Computed values

We ran r2SCAN on Y2Ni3 (Cmce) and found that its volume is 17 Å³/atom.
When an Al1 Fe4 Zr1(3 1 1) slab (#216) is calculated with r2SCAN, the surface energy is 2.1 J/m2.
When AgCdAlTe3 (Cc) is calculated with r²SCANh, the electronic permittivity is 7.19, the lowest optical vibration at Γ is 28 cm⁻¹ and the highest vibration at Γ, with the longitudinal shift is 344 cm⁻¹.
We ran HSE06 on Ba3Ti3O8 (C2/m) and found that its largest atomic moment is 0.65 μB, its magnetisation is 0.00 T and its lead of parallel spins over the best other order is -33 meV per magnetic atom.
When Ho3NTe3 (Pnma) is calculated with Meep, on r²SCAN with the gap of HSE06, the wire-grid extinction ratio at 193 nm is 24.5 dB and the wire-grid transmittance at 193 nm is 30 %.
When cubic K2SiH6 is calculated with r²SCAN+rVV10, the bulk modulus is 22 GPa.
When ZnCr5Se8 (F-43m) is calculated with r2SCAN, the net magnetic moment is 1.1 μB/atom.
We ran r²SCAN+D4 on dimorphite (As4S3) (#62) and found that its formation energy is -0.1 eV/atom.
We ran r²SCAN, from the Fermi surface on SrAlGe (P-6m2) and found that its mean plasma frequency is 4.07 eV.
We ran r2SCAN on ZrPd (Cmcm) and found that its volume is 19 Å³/atom.
When B2 Mn1 Nb2 (#127) is calculated with r2SCAN, the largest atomic moment is 2.30 μB, the magnetisation is 0.00 T, the size of the spin polarisation at Fermi level is 0.00 % and the lead of parallel spins over the best other order is -14 meV per magnetic atom.
When C5 Zr8 (#166) is calculated with r2SCAN, the density is 6.27 g/cm³, the energy above competing phases is 26 meV/atom, the cohesive energy is 7.26 eV/atom and the states at Fermi level is 0.30 per eV per atom.